one-shot HSE06 on r²SCAN+rVV10 orbitals and geometries gives a vacuum-separated ZrO2 (100) slab containing 5 cation layers and constructed from the monoclinic structure (space group P21/c) (zero adsorbate coverage) (remark: this method missed its lab check; the k-mesh can miss a band edge) an ionisation energy I from bulk Ev at the face with higher E_vac of 8.51 eV and a depth of the bulk valence band maximum below the lower of the two surface vacuum levels of 8.24 eV.
HSE06 on r²SCAN+rVV10 geometries predicts that a vacuum-separated Hf0.5Zr0.5O2 (110) slab containing 8 cation layers and constructed from the monoclinic structure (space group P21/c) (Hf and Zr occupying alternate planes, -3% equibiaxial strain, adsorbate-free) (remark: not checked against measurements; the k-mesh can miss a band edge) has an ionization energy (IE) on the side with the higher vacuum energy of 6.53 eV, a surface ionization potential on the side where the vacuum level lies lower of 6.49 eV, a depth of the conduction band minimum below the higher of the two surface vacuum levels of 1.51 eV, an electron affinity χ at the face with the lower vacuum level of 1.47 eV and a calculated band gap (counting any surface states) of 5.02 eV.
r²SCAN+rVV10 predicts that a free-standing (111) film of 4 cation layers cut from polar orthorhombic (Pca21) HfO2 (polar axis c, 1×2 cell, with 1 × (O²⁻ added on the positive face and O²⁻ taken off on the negative face) per 90 Å² cell) (remark: the same calculation in HSE06 missed its lab check; the k-mesh can miss a band edge) has an ionisation energy I from bulk Ev at the surface with positive bound charge of 7.64 eV and a bulk-referenced IP on the negative side of the polarization of 7.28 eV.